First-principles data

| Compound | Space group | Theory | Result |
|---|---|---|---|
| V2MoSi6 | C222 | r2SCAN | mean Bader charge (V) 0.90 e; mean Bader charge (Mo) 0.18 e; mean Bader charge (Si) -0.33 e |
| ZrCoAl4 | Pmma | r2SCAN | mean Bader charge (Zr) 1.23 e; mean Bader charge (Co) -4.58 e; mean Bader charge (Al) 0.84 e |
| MgMn2Pt9 | P4/mmm | r2SCAN | mean Bader charge (Mg) 1.66 e; mean Bader charge (Mn) 1.13 e; mean Bader charge (Pt) -0.44 e |
| SrCaBi3 | Pnna | r2SCAN+rVV10 | mean Bader charge (Sr) 1.37 e; mean Bader charge (Ca) 1.39 e; mean Bader charge (Bi) -0.92 e |
| Ti2MnO4 | I41/a, #88 | r2SCAN+U | mean Bader charge (Mn) 1.50 e; mean Bader charge (Ti) 2.03 e; mean Bader charge (O) -1.39 e |
| Ru2HfY | P4/mmm, #123 | r2SCAN | mean Bader charge (Y) 1.51 e; mean Bader charge (Hf) 1.56 e; mean Bader charge (Ru) -1.53 e |
| Cs2PdS2O8 | P-1, #2 | r2SCAN | mean Bader charge (Cs) 0.92 e; mean Bader charge (Pd) 0.99 e; mean Bader charge (S) 4.03 e; mean Bader charge (O) -1.36 e |
| Mg2CuGeSe4 | I-42m, #121 | r2SCAN+rVV10 | mean Bader charge (Cu) 0.43 e; mean Bader charge (Mg) 1.64 e; mean Bader charge (Ge) 0.80 e; mean Bader charge (Se) -1.13 e |
| ordered Mg0.5Zn1.5Ir | Cmmm, #65 | r2SCAN | mean Bader charge (Mg) 1.59 e; mean Bader charge (Ir) -1.12 e; mean Bader charge (Zn) 0.21 e |
| Au4AgBa7 | Cm, #8 | r2SCAN | mean Bader charge (Ba) 1.11 e; mean Bader charge (Ag) -1.38 e; mean Bader charge (Au) -1.59 e |
| ordered NaBr0.25Cl0.75 | Pm-3m, #221 | r2SCAN | mean Bader charge (Na) 0.88 e; mean Bader charge (Br) -0.86 e; mean Bader charge (Cl) -0.89 e |
| Pu4LiO12 | P-1, #2 | r2SCAN+U | mean Bader charge (Li) 0.92 e; mean Bader charge (Pu) 2.69 e; mean Bader charge (O) -0.97 e |
| Ag5Sc4Ca | P4/mmm, #123 | r2SCAN | mean Bader charge (Ca) 1.32 e; mean Bader charge (Sc) 1.55 e; mean Bader charge (Ag) -1.50 e |
| LaKRb2Br6 | P21/c, #14 | r2SCAN+rVV10 | mean Bader charge (Rb) 0.86 e; mean Bader charge (K) 0.84 e; mean Bader charge (La) 2.02 e; mean Bader charge (Br) -0.76 e |
| VTiCa2O6 | C2/m, #12 | r2SCAN+U | mean Bader charge (Ca) 1.61 e; mean Bader charge (Ti) 2.37 e; mean Bader charge (V) 2.23 e; mean Bader charge (O) -1.30 e |
| Ca5NbN5 | Pbcm | r2SCAN | mean Bader charge (Ca) 1.44 e; mean Bader charge (Nb) 2.15 e; mean Bader charge (N) -1.87 e |
| Cu4Pt3Ni | Immm, #71 | r2SCAN | mean Bader charge (Ni) 0.45 e; mean Bader charge (Pt) -0.51 e; mean Bader charge (Cu) 0.27 e |
| MnK3O3 | P21/c, #14 | r2SCAN+U | mean Bader charge (K) 0.81 e; mean Bader charge (Mn) 1.60 e; mean Bader charge (O) -1.34 e |
| VMgF4 | Cmmm, #65 | r2SCAN+U | mean Bader charge (Mg) 1.80 e; mean Bader charge (V) 1.63 e; mean Bader charge (F) -0.86 e |
| Y2LaSe4 | Cmcm, #63 | r2SCAN+rVV10 | mean Bader charge (La) 1.77 e; mean Bader charge (Y) 1.87 e; mean Bader charge (Se) -1.38 e |
| ordered Mg0.2Hg0.8Te | I-4m2, #119 | r2SCAN+rVV10 | mean Bader charge (Mg) 1.60 e; mean Bader charge (Hg) 0.17 e; mean Bader charge (Te) -0.46 e |
| AuTbGe | P63mc, #186 | r2SCAN | mean Bader charge (Tb) 1.67 e; mean Bader charge (Au) -1.17 e; mean Bader charge (Ge) -0.50 e |
| AuCdO2 | P-1, #2 | r2SCAN | mean Bader charge (Cd) 1.28 e; mean Bader charge (Au) 0.76 e; mean Bader charge (O) -1.02 e |
| GaMnV2 | Immm, #71 | r2SCAN | mean Bader charge (V) 0.48 e; mean Bader charge (Mn) -0.25 e; mean Bader charge (Ga) -0.72 e |
| Rh2Ni7Y3 | R-3m, #166 | r2SCAN | mean Bader charge (Y) 1.60 e; mean Bader charge (Ni) -0.51 e; mean Bader charge (Rh) -0.64 e |
| BaPF | Cmcm | r2SCAN | mean Bader charge (Ba) 1.56 e; mean Bader charge (P) -0.70 e; mean Bader charge (F) -0.85 e |
| Zn3Pt2Sr | P6/mmm, #191 | r2SCAN | mean Bader charge (Sr) 1.40 e; mean Bader charge (Pt) -1.13 e; mean Bader charge (Zn) 0.29 e |
| Ti3MnMg2S8 | R-3m, #166 | r2SCAN | mean Bader charge (Mg) 1.68 e; mean Bader charge (Mn) 1.32 e; mean Bader charge (Ti) 1.81 e; mean Bader charge (S) -1.26 e |
| Ba3Ni2Zn | Pnma | r2SCAN | mean Bader charge (Ba) 0.96 e; mean Bader charge (Ni) -1.19 e; mean Bader charge (Zn) -0.49 e |
| LiMn2P3O10 | P21/m | r2SCAN+U | mean Bader charge (Li) 0.92 e; mean Bader charge (Mn) 1.62 e; mean Bader charge (P) 3.88 e; mean Bader charge (O) -1.58 e |
| VNd7O4Se8 | Pbam, #55 | r2SCAN | mean Bader charge (Nd) 2.00 e; mean Bader charge (V) 1.63 e; mean Bader charge (O) -1.37 e; mean Bader charge (Se) -1.27 e |
| TiCrCs2S4 | Fddd, #70 | r2SCAN+rVV10 | mean Bader charge (Cs) 0.83 e; mean Bader charge (Cr) 1.18 e; mean Bader charge (Ti) 1.74 e; mean Bader charge (S) -1.14 e |